First-principles data

With optB88-vdW//rev-vdW-DF2, we obtain for CH3CHI on the Ru(0001) surface at a hexafluoroacetylacetonate precoverage of 1.3 nm⁻² (1.59 nm² cell, hfac: hexafluoroacetylacetonate) (remark: the same calculation in rev-vdW-DF2 missed its lab check on clean surfaces; the clean surface's cell may differ in width) a change in adsorption energy from the clean surface (positive if weaker) of -2.11 eV.

Calculations on adsorbed BH3 on Me-amd-precovered (2.5 nm⁻²) Ir(111) (1.61 nm² cell, Me-amd: N,N'-dimethylacetamidinate) with r²SCAN+rVV10//rev-vdW-DF2 (remark: the same calculation in rev-vdW-DF2 missed its lab check on clean surfaces; the clean surface's cell may differ in width) yield a change in adsorption energy from the clean surface (positive if weaker) of 0.22 eV.

Calculations on C2H5 adsorbed on Mo(110) precovered with 1.7 C6H6 per nm² (1.75 nm² cell) with RPBE//rev-vdW-DF2 (remark: the same calculation in rev-vdW-DF2 missed its lab check on clean surfaces; the clean surface's cell may differ in width) yield a change in adsorption energy from the clean surface (positive if weaker) of 0.36 eV.